We ran GFN1-xTB (tight binding) on fcc germanium and found that its C11 is 58.61 GPa, its C12 is 121.0 GPa and its C44 is -19.82 GPa. When NaCl-type cadmium(II) telluride is calculated with DFT (r2SCAN), the DOS within ~0.2 eV of EF is 0.343 states/eV per atom and the mean Fermi speed is 5.022 10⁵ m/s. When monoclinic ZrTi3Si4 (Pm) (uniaxial strain ∥ [010]: -3%, transverse dimensions constant) is calculated with DFT (PBE), the average nearest-neighbour interatomic distance is 2.485 Å, the minimum first-shell distance around Ti is 2.536 Å and the maximum distance from Ti to its first-shell neighbors is 2.873 Å. We ran MACE-MPA-0 (machine-learned potential) on cubic Ba2AgSb (Fm-3m) (ε_biax = +1% in the (110) plane) and found that its lowest Γ-point phonon frequency excluding acoustic modes (imaginary reported as negative) is 54.69 cm⁻¹. When hexagonal Cr3Fe3Sn2 (P-6m2) is calculated with revTPSS (remark: doubtful: it includes the strain energy of another functional's geometry), the ΔEf is 0.13 eV/atom. When cubic RuNi2Si (Fm-3m) is calculated with DFT (PBE), the DOS within ~0.2 eV of EF is 1.184 states/eV per atom and the mean Fermi speed is 1.732 10⁵ m/s. When tetragonal Sc2AgCuCl8 (P-4) is calculated with SevenNet-l3i5 (machine-learned potential), the C44 is 2.62 GPa. We ran PET-MAD-S 1.6+D3(BJ) (machine-learned potential) on orthorhombic CdZnF4 (Cmmm) (under an applied pressure of 6 GPa) (remark: without LO-TO splitting) and found that its maximum zone-center phonon frequency (no LO-TO splitting) is 552 cm⁻¹. We ran WC on rhombohedral PtNiSi4 (R-3m) (remark: doubtful: it includes the strain energy of another functional's geometry) and found that its ΔEf is -0.41 eV/atom. We ran HSE06@PBE on cubic CsGaO2 (Fd-3m) (under an applied pressure of 5 GPa) and found that its computed VBM–CBM gap is 5.21 eV. When rhombohedral lithium hexafluorophosphate (R-3) (ε_biax = +1% in the (0001) plane) is calculated with mBJ, the me* is 1.62 m_0. We ran r2SCAN+rVV10 on orthorhombic GaBN2 (Pmm2) and found that its lattice constant a is 2.776 Å, its b-axis length is 6.334 Å, its c is 5.060 Å, its density ρ is 4.053 g/cm3, its average nearest-neighbour interatomic distance is 1.541 Å and its minimum first-shell distance around N is 1.405 Å. We ran PBE+D3(BJ) on trigonal MoWS2Se2 (P3m1) and found that its V/N is 18.5 Å³/atom. We ran rSCAN on a sheet of BiSbSe2Te (+2.25% biaxial strain in its plane) and found that its computed VBM–CBM gap is 0.98 eV. We ran DFT (PBE) on a sheet of tin monotelluride (remark: doubtful) and found that its me* is 0.14 m_0. We ran GFN1-xTB (tight binding) on monoclinic GaAl2P3 (Cc) (ε_biax = +3.6% in the (010) plane) and found that its E_strain is 23.81 meV atom⁻¹ and its mean in-plane stress σ∥ (positive = tensile) is 4.664 GPa.